Simulation summary

With r2SCAN, we obtain for Zn substituting for Al in BeAl2SiN4 (I-42m) (1 in 16) a lattice constant a of 4.217 Å, a lattice constant c of 8.491 Å, a mean distance from the doped site to its 4 nearest neighbours of 1.973 Å and a change in volume per atom of 0.372 %.
Calculations on C incorporated on the Si sublattice in thortveitite (Sc2Si2O7) (C2/m) (substituted fraction x = 1/6) with vdW-DF2 yield a theoretical widest gap near the Fermi level of 3.786 eV and a theoretical gap between filled and empty levels of 3.786 eV.
With HSE06, we obtain for a (110)-oriented tetragonal Ti4Ru5Si surface (P4/mmm) (8.6 Å slab) (remark: doubtful: it includes the strain energy of another functional's geometry) a surface energy of 2.73 J/m2.
Calculations on trigonal TiCrN2 (P-3m1) with TM (remark: not the ground state) yield a density of states within about 0.4 eV of the Fermi level of 0.440 states/eV per atom, a spin polarisation near the Fermi level of 25.58 % and a largest spin moment on one atom of 2.725 μB.
Calculations on the (110) surface of Y2V2O7 (C2/m) (10.7 Å film) with r2SCAN yield a largest spin moment on one atom of 1.284 μB.
Calculations on Si incorporated on the Al sublattice in orthorhombic Sc3InAl2N6 (Pmmm) (substituted fraction x = 1/8) with HSE06 yield a theoretical widest gap near the Fermi level of 1.952 eV and a theoretical gap between filled and empty levels of 0.000 eV.
With vdW-DF-cx, we obtain for Au substituting for Ti (site 2 of 2) in D024 TiPd3 (P63/mmc) (1 in 12) (remark: doubtful: it includes the strain energy of another functional's geometry) a substitution energy of 1.72 eV.
Calculations on Co incorporated on the W sublattice in D019 WIr3 (P63/mmc) (substituted fraction x = 1/6) with PBEsol+DMFT yield a largest lasting moment of a d shell in the paramagnet of 1.484 μB and a largest instantaneous moment of a d shell of 1.853 μB.